{"formula": "Mg4GeS5", "sg": "R-3m", "xc": "DFT (r2SCAN)", "formation energy per atom [eV per atom]": -1.3}